First-principles data

Formula; Symmetry; Theory; Energy of formation [eV/atom]
Sc₅Mg₂Ir₂Pd; #127; DFT (r2SCAN); -0.63
Hf₂WO₄(PO₄)₂; #60; DFT (r2SCAN); -2.93
K₃Li₂RuF₉; #164; DFT (r2SCAN); -2.77
K₃Co₂H₉; #194; DFT (r2SCAN); -0.25
Na₂SnSi₂O₇; #2; DFT (r2SCAN); -2.52
C₇H₈N₂O₃S; #2; r²SCAN+rVV10; -0.34
MgNiIrAl; #216; DFT (r2SCAN); -0.60
Y₃Pt₈Cu; #160; DFT (r2SCAN); -0.96
AgP₁₀; #2; r²SCAN+rVV10; -0.01
Sc6BiSb2As3; C2/m; DFT (r2SCAN); -1.29
LaCrZr₂N₄; #63; DFT (r2SCAN); -1.53
KNa₂RhH₆; #164; DFT (r2SCAN); -0.38
CaEu(CN₂)Cl₂; #8; DFT (r2SCAN); -1.76
LaMn4Sn6; I-42m; DFT (r2SCAN); -0.15
KLi₂YCl₆; #146; r²SCAN+rVV10; -2.38
Ba2SbBr; C2/c; r²SCAN+rVV10; -1.80